Simulation summary

At the hybrid DFT (HSE06) level, a neutral chlorine vacancy defect (Vac_Cl) in SrInClBr2 in P2_1/m (supercell of 30 atoms) shows a net spin moment of the cell of 1 μB.

At the r2SCAN+SOC level, As substituting for Ge in CaYPd5Ge2 in P4/mmm (1 in 8) shows a substitution energy of -0.31 eV.

According to PBEsol0, Nb substituting for Ta in ScGe2TaO8 in I-4 (1 in 4) has a calculated widest gap near the Fermi level of 5.460 eV and a calculated gap between filled and empty levels of 5.460 eV.

At the DFT-PBEsol level, the (100) surface of Zr2N2O in I4/mmm (10.0 Å film) shows an ionization potential of 4.69 eV.